Computed values

When F at the Mo(110)/α-quartz SiO2(0001) coincidence interface with O-terminated SiO2 (most stable solute position, Γ = 1/1.19 atoms/nm², 17:6 interface supercell, twisted by 4.7°, SiO2 lattice strained -0.9% and -4.3%) is calculated with r²SCAN (remark: an idealized interface, with no sites tried inside the SiO2; the partner has distorted), the shortest F-Mo distance from the solute is 2.16 Å, the shortest F-O distance from the solute is 2.63 Å, the Bader charge of the F solute is -0.72 e and the Voronoi volume of the F solute is 14.8 Å³.

When F at the Mo(110)/N-terminated wurtzite AlN(000-1) coincidence interface (most stable solute position, Γ = 1/0.84 atoms/nm², 6:5 interface supercell, twisted by 19.5°, AlN lattice strained 1.4% and -0.6%) is calculated with r²SCAN (remark: an idealized interface, with no sites tried inside the AlN), the shortest F-Mo distance from the solute is 2.19 Å, the shortest F-N distance from the solute is 2.48 Å, the shortest F-Al distance from the solute is 2.64 Å, the Bader charge of the F solute is -0.79 e and the Voronoi volume of the F solute is 14.1 Å³.